Calculated properties

When In$_4$P$_3$As [R3m] is calculated with PBEsol, the mean atomic volume is 26.1 Å3/atom. When PbGe$_2$Si$_5$ [Pmm2] is calculated with GFN1-xTB (tight binding), the mean atomic volume is 24.8 Å3/atom.